DFT results

When the reaction Ru(EtCp)(dmpd)* → Ru(EtCp)* + dmpd* on Ru(0001) precovered with 7.5 CO per nm² (1.59 nm² cell, dmpd: 2,4-dimethylpentadienyl) is calculated with rev-vdW-DF2 (remark: this method missed its lab check on clean surfaces' barriers; the barrier may be too high, as the path starts above the reactants' lowest state; DFT didn't follow the whole path; the clean surface's value is doubtful), the ETS(covered) − ETS(clean), both relative to the gas phase is 0.55 eV.